KErS2 [P6_3/mmc] by hybrid DFT (HSE06) => net spin moment 0.75 Bohr magnetons per atom
CuAgBiF8 [Cm], -2.25% [100] uniaxial strain, lateral dimensions fixed by DFT (PBEsol) => net spin moment 0.09 Bohr magnetons per atom
MnVSe3 [P2_1/m] by rVV10 => net spin moment 0.00 Bohr magnetons per atom
BaMn2NP [Cmcm], at 7.5 GPa by DFT (PBEsol) (remark: not the ground state) => net spin moment 0.38 Bohr magnetons per atom
Fe3B [I-42m], +3% biaxial (001) strain at constant perpendicular cell length by hybrid DFT (HSE06) => net spin moment 2.00 Bohr magnetons per atom
PuRu [Pm-3m], +2.4% uniaxial strain along [110] by PBEsol+SOC (remark: doubtful) => net spin moment 1.92 Bohr magnetons per atom
Ni5CoPd3Pt [Pmm2] by DFT (PBEsol) => net spin moment 0.67 Bohr magnetons per atom
LaMn2Sn2 [I4/mmm] by DFT-LDA (remark: not the ground state) => net spin moment 1.26 Bohr magnetons per atom
La3Fe2N6 [I4/mmm], at the lattice parameters of La3V2N6 by DFT (r2SCAN) => net spin moment 0.60 Bohr magnetons per atom
Mn6FeInO2 [Fm-3m], -2.4% equibiaxial strain in (001) by DFT (r2SCAN) => net spin moment 2.44 Bohr magnetons per atom
MnCoAl2 [P4/mmm], at the lattice parameters of MnCoZn2 by DFT (r2SCAN) => net spin moment 0.99 Bohr magnetons per atom
FeO [P6_3/mmc], parallel (FM) spin order by DFT (PBEsol) => net spin moment 2.00 Bohr magnetons per atom
V2Sn3S2Se8 [P3m1] by r2SCAN+rVV10 => net spin moment 0.14 Bohr magnetons per atom
RuNiSi [P4/nmm], on the lattice of PtNiSi by rMS-RPBEl => net spin moment 0.49 Bohr magnetons per atom
HfMn2Sb2 [I4/mmm] by DFT (PBEsol) => net spin moment 1.16 Bohr magnetons per atom
Ti3VS3Se5 [P3m1] by r2SCAN+D3(BJ) => net spin moment 0.09 Bohr magnetons per atom
PbMn2Cl6 [P-31m], -1% uniaxial strain along [0001] by DFT (r2SCAN) => net spin moment 1.11 Bohr magnetons per atom
MnAl2PbO6 [R3] by GAM (remark: not the ground state) => net spin moment 0.30 Bohr magnetons per atom
Ca2MnS3 [C2/m], at 6 GPa by DFT (PBEsol) => net spin moment 0.00 Bohr magnetons per atom
Fe5Ir [P4/mmm] by PBEsol+SOC => net spin moment 1.94 Bohr magnetons per atom
FeBr3 [R-3], at 2 GPa by LDA+U => net spin moment 0.00 Bohr magnetons per atom
ordered MnAl1.5Ga1.5 [C222], +2.4% equibiaxial strain in (001) by v2-sregTM => net spin moment 0.48 Bohr magnetons per atom
NpSO5, two-dimensional (2D) nanosheet, biaxially strained in plane by +3.6% by HISS => net spin moment 0.14 Bohr magnetons per atom
MnFeSe2 [P-4m2], +3% [001] uniaxial strain, lateral dimensions fixed by DFT-LDA => net spin moment 0.81 Bohr magnetons per atom